crystal, symmetry, case, method, remark, anisotropic component (A∥ − A_iso)/2 of the ⁹¹Zr hyperfine tensor [MHz]
m-ZrO2, -, "hydrogen–vacancy complex (H(i)–Va(O)), charge -2, spin 1/2, on the O site with 4 Zr at a mean 2.21 Å, about C1 symmetry, nucleus: Zr with 1 H at 2.07 Å and 6 O at 2.07 to 2.31 Å, 3.27 Å from the atom with the most spin", PBEsol on HSE06 geometries, "hardly checked against measurements for such a metal; the orbital term is left out, and may be large; the isotropic part lacks core polarization", 4.19
HfZrO4, Pc, "vacancy–carbon complex (VO–CO), polar orthorhombic phase, Hf and Zr in alternate (001) planes, charge +3, spin 1/2, on the O site with 1 Hf and 2 Zr at a mean 2.11 Å and the O site with 2 Hf and 1 Zr at a mean 2.11 Å, about C1 symmetry, nucleus: Zr with 6 O at 2.04 to 2.28 Å and 1 C at 2.27 Å, 2.27 Å from the atom with the most spin", HSE06, the isotropic part lacks core polarization, -7.03